Q: What does DFT-LDA give for a substitutional Be impurity in β-Co (1 out of 27) (remark: doubtful: it includes the strain energy of another functional's geometry)?
A: The substitutional energy is -0.4 eV.

Q: What does GGA-PBEsol give for orthorhombic Pt<sub>3</sub>Sb<sub>2</sub>(1 1 0) surface (Ibam) (22.3 Å slab)?
A: The DOS within ~0.2 eV of E<sub>F</sub> is 0.360 states/eV per atom.